First-principles data

(101)-oriented Na4TiO4 surface in P-1 by r2SCAN meta-GGA => surface energy 0.64 J/m2
Ni4TiGeO8 in F-43m by Boltzmann equation in r2SCAN+U => share of the lattice thermal conductivity that is tunnelling between modes at 300 K by the Boltzmann equation in r2SCAN+U 1.70 %, mean width of the phonons, as a share of their frequency, at 300 K by the Boltzmann equation in r2SCAN+U 1.13 %
O'3-NaNiO2 in C2/m, temperature: 300 by Boltzmann equation in the hybrid HSE06 => mean width of the phonons, as a share of their frequency, at 300 K by the Boltzmann equation in HSE06 1.72 %, share of the lattice thermal conductivity that is tunnelling between modes at 300 K by the Boltzmann equation in HSE06 1.20 %
Ho2MgFe3 in R-3m by r2SCAN meta-GGA (remark: 4f moments left out) => largest atomic moment 2.58 μB, magnetisation 0.00 T, size of the spin polarisation at Fermi level 0.00 %, lead of parallel spins over the best other order -74 meV per magnetic atom
(0001)-oriented Hf2Al4C5 surface in R-3m by r2SCAN meta-GGA => surface energy 1.17 J/m2
Ca2ZrO4 in Pbam by r2SCAN meta-GGA => electronic permittivity by r2SCAN 3.84
YPt2In in P63/mmc by PBEsol with the coupling to phonons => Sommerfeld coefficient γ 8.25 mJ/(mol K²)
(310)-oriented ZrSnO4 surface in Cmmm by r2SCAN meta-GGA => surface energy 1.46 J/m2
Chevrel-phase YMo6S8 in R-3 by r2SCAN meta-GGA => volume 18.2 Å³/atom
zircon ThGeO4 by r2SCAN meta-GGA => lattice thermal conductivity in its best direction at 300 K by the Boltzmann equation in r2SCAN 12.26 W/(m K)
ZrIn in P4/mmm by r2SCAN meta-GGA => volume 21.9 Å³/atom
C40 TaGe2 by the bands' velocities (r2SCAN, with PBEsol's spin-orbit correction) => plasma energy in r2SCAN 3.80 eV
CaYO(BO3) in Pnma by r2SCAN meta-GGA => volume 12.8 Å³/atom
SrAu3In3 in Pmmn by Eliashberg theory (on r2SCAN's linear response, with PBEsol's spin-orbit correction) => Sommerfeld coefficient γ in r2SCAN, with any correction for spin-orbit coupling 8.11 mJ/(mol K²), superconducting temperature by anisotropic Eliashberg theory in r2SCAN, with any correction for spin-orbit coupling 0.3 K, electron-phonon coupling λ 0.44, superconducting temperature by isotropic Eliashberg theory in r2SCAN, with any correction for spin-orbit coupling 0.3 K, London penetration depth without defects in r2SCAN, with any correction for spin-orbit coupling 54 nm, coherence length without defects in r2SCAN, with any correction for spin-orbit coupling 2458 nm
CePt3 in Pm-3m by r2SCAN meta-GGA => bulk modulus 188 GPa
Sm2Rh3Ga9 in Cmcm by r2SCAN meta-GGA (remark: 4f moments left out) => net magnetic moment 0.00 μB/atom